formula  space group  method  formation energy from the elements [eV per atom]
Si$_{2}$CGe  P$\bar{6}$m2, #187  LDA  1.3